Calculations on tetragonal thallium monoselenide with r2SCAN, averaged at 300 K yield a mean hole mass of 0.52 mₑ. In experiments on TlSe (I4/mcm), the hole mass is 0.6 m_e (tetragonal, density-of-states).